Calculated properties

At the r²SCAN level, Ni6Zn2C [P4/mmm] shows a bulk modulus K of 201 GPa. At the r²SCAN level, CaRh3Ge2 [Imma] shows a bulk modulus K of 148 GPa. At the r2SCAN+rVV10 level, CuZn2AlTe4 [I-42m] shows a bulk modulus K of 55 GPa. According to r2SCAN+rVV10, ordered YTe0.5Se0.5 [P63/mmc] has a bulk modulus K of 78 GPa. At the r2SCAN+D4 level, P4S10 [P-1] shows a bulk modulus K of 9 GPa. At the r²SCAN level, Cu2ReCl6 [P-3] shows a bulk modulus K of 12 GPa. At the GGA-PBEsol level, CsLaOs4Si4 [P4/mmm] shows a bulk modulus K of 64 GPa. At the GGA-PBEsol level, TaNi2Ru [Cmcm] shows a bulk modulus K of 266 GPa. According to r²SCAN, ordered Ge0.5Si0.5 [P-3m1] has a bulk modulus K of 84 GPa. According to r²SCAN, V57Te7 [Im-3m] has a bulk modulus K of 183 GPa. At the r2SCAN+rVV10 level, NaIn5Se4S4 [F-43m] shows a bulk modulus K of 61 GPa. According to r²SCAN, Co8NiCu6 [P-3m1] has a bulk modulus K of 191 GPa. At the r²SCAN level, AgCr2F7 [P-1] shows a bulk modulus K of 69 GPa. At the r2SCAN+rVV10 level, HfTa5O8(PO4)2(P2O7)F3 [P-1] shows a bulk modulus K of 47 GPa. At the r²SCAN level, Pd7Se6 [P4/mmm] shows a bulk modulus K of 98 GPa. According to r²SCAN, Cs2BaHf2O6 [I4/mmm] has a bulk modulus K of 60 GPa. At the r²SCAN level, Na2CoN [P-3m1] shows a bulk modulus K of 56 GPa. At the r²SCAN level, Ni4GeSi [P21/m] shows a bulk modulus K of 196 GPa. At the r²SCAN level, Ru7Nb3O20 [Cmmm] shows a bulk modulus K of 256 GPa. According to GGA-PBEsol, GdNi4Si [Cmmm] has a bulk modulus K of 169 GPa. According to r²SCAN, Ga5V5O20·H2O [P1] has a bulk modulus K of 16 GPa. According to r²SCAN, Y2CoOs3Si4 [P-4m2] has a bulk modulus K of 171 GPa. According to r2SCAN+rVV10, MnSbF9 [P-3] has a bulk modulus K of 23 GPa. At the r²SCAN level, Ta14AuS2 [I4/mmm] shows a bulk modulus K of 166 GPa. At the r²SCAN level, Zn2GaPN4 [P21] shows a bulk modulus K of 194 GPa. According to r2SCAN+rVV10, PtZn3 [Pm-3m] has a bulk modulus K of 156 GPa. At the r2SCAN+U+rVV10 level, CuCrO4 [Imma] shows a bulk modulus K of 71 GPa. According to GGA-PBEsol, BaAl2Si2O8 [P4222] has a bulk modulus K of 44 GPa. At the r2SCAN+rVV10 level, RhBi2 [P-1] shows a bulk modulus K of 47 GPa. At the r²SCAN level, ZrIr2Zn [P4/mmm] shows a bulk modulus K of 219 GPa. According to r²SCAN, Pd2Cu8AgAu13 [Cmm2] has a bulk modulus K of 154 GPa. According to LDA, Ba2Co7As24 [R-3] has a bulk modulus K of 117 GPa.